| formula | symmetry | functional | result |
|---|---|---|---|
| Ag6V2O7 | R-3 | r2SCAN | ΔEf -1.23 eV atom⁻¹ |
| CsTl2Cl3 | P-3m1 | PBE | density 5.37 g cm⁻³; formation energy with respect to competing phases 47 meV/atom; E_coh 2.83 eV atom⁻¹ |